First-principles data

Compound  Case  Method  Remark  Result
Cl/Ge(001)-(2×1), Cl-covered everywhere but the reaction site  reaction Si3H8(g) → Si2H5* + SiH3* (dissociative adsorption) at the two atoms of one dimer (bare Ge and bare Ge), 2.56 nm² cell  transition-state theory on rev-vdW-DF2//r2SCAN+rVV10  r2SCAN+rVV10 missed its lab check on barriers; one fragment hasn't reached its own site  log10 of the number of barrier crossings per second per free site from the gas at 1 Torr, 400 °C 2.1; log10[k(300 °C)/s⁻¹], starting from the adsorbed state 7.3; log10[k(400 °C)/s⁻¹], starting from the adsorbed state 8.0; log10[k(500 °C)/s⁻¹], starting from the adsorbed state 8.5
bare Si0.5Ge0.5(100) with buckled dimers (p(2×2))  etch step PF3(g) → F (on 1 Si) + PF2 (on 1 Ge) (PF3 breaking its P-F bond), 1.22 nm² cell  transition-state theory on rev-vdW-DF2//r2SCAN+rVV10  not checked against measurements; a higher saddle may lie on the way; one random arrangement of the alloy  decadic logarithm of the barrier-crossing frequency per vacant site in s⁻¹ from the gas at 1 Torr and 25 °C 4.1; decadic logarithm of the barrier-crossing frequency per vacant site in s⁻¹ from the gas at 1 Torr and 250 °C 3.0; decadic logarithm of the barrier-crossing frequency per vacant site in s⁻¹ from the gas at 1 Torr and 600 °C 2.6; log base 10 of the per-second reaction rate constant of the adsorbed species at 25 °C 5.9; log base 10 of the per-second reaction rate constant of the adsorbed species at 250 °C 8.9; log base 10 of the per-second reaction rate constant of the adsorbed species at 600 °C 10.6
otherwise clean (11-20)-oriented GaN surface  reaction H2O(g) + C2H5* → OH* + C2H6(g) (exchange with a surface group; the molecule's H atom bonds to the surface group's C atom, and the rest of the molecule stays on the surface) at a surface Ga atom, a neighbouring N bears H, 1.14 nm² cell  transition-state theory on HSE06-D3(BJ)//r2SCAN+rVV10  not checked against measurements  log10 of the number of barrier crossings per second per free site from the gas at 1 Torr, 700 °C 2.8; log10 of the number of barrier crossings per second per free site from the gas at 1 Torr, 900 °C 2.8; log10 of the number of barrier crossings per second per free site from the gas at 1 Torr, 1100 °C 2.8; log10[k(700 °C)/s⁻¹], starting from the adsorbed state 6.6; log10[k(900 °C)/s⁻¹], starting from the adsorbed state 7.7; log10[k(1100 °C)/s⁻¹], starting from the adsorbed state 8.6
hydroxylated α-Al2O3(0001), with 15.3 bridging OH per nm²  reaction O-GaEt2* + H2O → O-GaEt(OH)* + C2H6 (co-reactant's ligand exchange; following O-H* + GaEt3 → O-GaEt2* + C2H6; the grafted Ga is bonded to one O and one OH of the surface), 1.37 nm² cell  transition-state theory on RPBE//r2SCAN+rVV10  r2SCAN+rVV10 missed its lab check on barriers  log10 of the number of barrier crossings per second per free site from the gas at 1 Torr and 100 °C -7.1; log10 of the number of barrier crossings per second per free site from the gas at 1 Torr and 200 °C -5.1; log10 of the number of barrier crossings per second per free site from the gas at 1 Torr and 300 °C -3.7; log10 of the number of barrier crossings per second per free site from the gas at 1 Torr and 400 °C -2.7; base-10 log of the elementary-step rate constant, in s⁻¹, from the adsorbed initial state at 100 °C 1.8